Calculated properties

1. hexagonal Ba2PbBr3I3 [#189]: PBEsol ρ 6.005 g/cm³, mean nearest-neighbour distance 3.289 Å, unit cell dimension a 8.477 Å, lattice parameter c 4.897 Å, average distance from Ba to its 9 nearest neighbors 3.459 Å, average distance from Pb to its 9 nearest neighbors 3.282 Å